First-principles data

## ordered Ge0.5Si0.5C (P-6m2)
r2SCAN+D3(BJ) results
electron effective mass m*: 0.45 mₑ

## ordered Cd0.5Hg0.5S (P-4m2)
GLLB-SC results
electron effective mass m*: 0.10 mₑ

## KLiTe (P4/nmm), at 4 GPa
rev-vdW-DF2 results
remark: doubtful
electron effective mass m*: 0.45 mₑ

## half-Heusler lithium zinc phosphide, at 12 GPa
r2SCAN meta-GGA results
electron effective mass m*: 0.31 mₑ

## ScAlN2 (R-3m), +1.6% biaxial strain in the (0001) plane
GLLB-SC results
electron effective mass m*: 0.43 mₑ

## AlBP2 (P3m1)
r2SCAN meta-GGA results
electron effective mass m*: 0.28 mₑ

## ordered AlP0.25As0.75 (I-42m)
r2SCAN+D3(BJ) results
electron effective mass m*: 0.31 mₑ

## half-Heusler GeNiTi (F-43m)
SCAN results
electron effective mass m*: 0.88 mₑ

## antifluorite dilithium telluride (Fm-3m)
r2SCAN meta-GGA results
electron effective mass m*: 0.35 mₑ

## cubic aluminium arsenide, uniaxial [110] strain of -1.2%
DFT (PBEsol) results
remark: doubtful
electron effective mass m*: 0.31 mₑ
experiment: unstrained AlAs (zincblende, F-43m): electron mass = 0.35 m_e (X minimum)

## chalcopyrite-type LiN2P, at 10 GPa
DFT (PBEsol) results
electron effective mass m*: 0.43 mₑ

## Al2As2GaSb (I-4m2)
DFT (PBE) results
electron effective mass m*: 0.06 mₑ